Calculated properties

Compound	Symmetry	Functional	Volume-normalized absorption cross section of a small nanosphere in water (400–700 nm) [μm²/μm³]	Volume-normalized absorption cross section of a small nanosphere in water (700–1350 nm) [μm²/μm³]
Ba₂Cu₄BiSb₃	P4̄m2, No. 115	DFT-r2SCAN	13	10
Pd2Tl	Pnma	DFT-r2SCAN	21	4.3
LaNi₃Sn₂	P6̄2m, No. 189	DFT-r2SCAN	18	6.1
Tm₆Ni₂Sn	Immm, No. 71	DFT-r2SCAN	17	5.7